Computed values

* copper gallium tungsten oxide (CuGaW2O6) in No. 146: DFT-r2SCAN density of states N(E) averaged over approximately E_F ± 0.2 eV 0.521 states/eV per atom
* Cu-Zn-Al compound Cu5ZnAl2 in No. 65: DFT-PBEsol density of states N(E) averaged over approximately E_F ± 0.2 eV 0.208 states/eV per atom
* SnGe2 in Pnnm: LDA (VWN) density of states N(E) averaged over approximately E_F ± 0.2 eV 0.464 states/eV per atom
* YCo2BGe in No. 107: DFT-r2SCAN density of states N(E) averaged over approximately E_F ± 0.2 eV 0.452 states/eV per atom, ħω_p (directional average) 4.403 eV, in-plane Drude plasma frequency 3.580 eV, Drude plasma frequency for light polarized along c 5.702 eV, direction-averaged ρλ 12.38 10⁻¹⁶ Ω m², in-plane ρ_0 × λ (⊥ c) 19.01 10⁻¹⁶ Ω m²